Simulation summary

SrInN (P4/nmm, tetragonal); HSE; calculated band gap 0.0 eV
SrLi2Se2 (I41/amd); HSE; volume 26 Å³ per atom
CuAgSb2Se4 (Pmn21, orthorhombic); HSE; calculated band gap 1.2 eV
Mg6SiGe3 (Imma, orthorhombic); SevenNet-l3i5 (machine-learned potential); formation energy -0.1 eV per atom
NaCuSe (Cmme, orthorhombic), +2% biaxial strain in (001), no Poisson relaxation; HSE06+BSE; binding energy of the lowest direct exciton 0.523 eV; reflectance at 589 nm 19.41 %; refractive index at 589 nm 2.575
BaAg2SnSi (I4mm); HSE; density of states within about 0.2 eV of the Fermi level 0.314 states/eV per atom
SnGeSi4N8 (Pm, monoclinic); HSE06@PBE; calculated band gap 4.3 eV
KLu2NbO6 (P21/c); r²SCAN; hole mass (harmonic mean over directions) 2.964 m_e